At the r2SCAN level, Ba2Ca2ZnCdS6 in Amm2 shows a V/N of 25.4 Å3/atom.

At the r2SCAN level, YRhIn2 in Cmcm shows a V/N of 21.6 Å3/atom.

At the HSE03 level, ordered Zr0.25Ti0.75C in No. 65 shows a V/N of 10.8 Å3/atom.

At the r2SCAN+D3(BJ) level, 1T-hafnium(IV) selenide (under biaxial strain of -2.4% in the (0001) plane) shows a V/N of 24.3 Å3/atom.

At the WC level, Al5N2P3 in No. 44 shows a V/N of 15.9 Å3/atom.

At the PET-MAD-S 1.6 (machine-learned potential) level, HgAg2GeSe2Te2 in No. 42 (under uniaxial strain of -3% in the [100] direction) shows a V/N of 29.2 Å3/atom.

According to r2SCAN, W3Ta2Nb in No. 164 has a V/N of 16.8 Å3/atom.

At the PET-OMat-S+D3(BJ) (machine-learned potential) level, B7NP6 in No. 146 shows a V/N of 10.5 Å3/atom.